With PET-MAD-S 1.6 (machine-learned potential), we obtain for the neutral Al_Ir defect in Ir₃Al (Pm3̄m, #221) (32-atom host supercell, Ir-rich regime) a formation energy E_f of 0.04 eV.

Calculations on AuPdSn₂ (P3̄m1, #164) with LDA yield a DOS within ~0.2 eV of EF of 0.381 states/eV per atom and an average electron speed at the Fermi level of 8.938 10⁵ m/s.

Calculations on NaGaF₄ (Cmcm, #63) with r2SCAN yield a formation enthalpy of -2.97 eV per atom.

Calculations on the KLaTi₂O₆(100) surface (I4̄2m, #121) (film 8.2 angstroms in thickness) with PBE (remark: doubtful: it includes the strain energy of another functional's geometry) yield a surface energy γ of 0.85 J m⁻².

Calculations on GeHfSiO₆ (P1, #1) with PBEsol yield a density ρ of 4.359 g/cm3, a ⟨dNN⟩ of 1.698 Å, a unit-cell edge length a of 4.936 Å, a b-axis length of 5.516 Å, a cell length c of 5.822 Å and an average distance from Si to its 4 nearest neighbors of 1.634 Å.

With PBEsol, we obtain for a (111) film of Au (about 7 Å thick) a unit-cell edge length a of 2.902 Å, a ⟨dNN⟩ of 2.875 Å and a separation of the outermost nuclei along the surface normal of 4.673 Å.

With PBE, we obtain for the (010) surface of Sc2GaN3 (Immm) (9.0 Å film) a ⟨dNN⟩ of 2.171 Å, a film thickness measured between the outermost atomic centers of 6.807 Å and a smallest interatomic separation of 2.151 Å.

With PET-OMAD-S (machine-learned potential), we obtain for B₄AlSb₅ (Imm2, #44) a formation enthalpy of 0.35 eV per atom.

Calculations on the neutral Luᵢ defect in LuIn₂GaO₆ (R3, #146) (40-atom supercell, referenced to the pure elements) with PBE+D4 (remark: doubtful: it includes the strain energy of another functional's geometry) yield a formation energy E_f of 0.19 eV.

With PBEsol, we obtain for AgAl (P6̄m2, #187) a formation enthalpy of -0.08 eV per atom.

With PBEsol, we obtain for the rutile hafnium oxide(100) surface (film 12.1 angstroms in thickness) a conduction band minimum below the vacuum level of 3.90 eV. In experiments on HfO2 (phase not stated), the electron affinity is 2.7 eV.

Calculations on the neutral Zn_Sc defect (site 1 of 2) in Sc₂ZnGeO₆ (R3, #146) (40-atom simulation cell) with r2SCAN yield a total magnetic moment per cell of 1 μ_B and a maximum spin magnetic moment on a single atom of 0.133 μ_B.